Computed values

crystal	symmetry	system	method	density of states N(E) averaged over approximately E$_F$ ± 0.4 eV [states/eV per atom]
SrPd4Al8	C2/m	-	r²SCAN+SOC	0.269
CuAl4	I4/mmm	Ga substituting for Al (next to 12 Al), 1 in 20	r²SCAN	0.295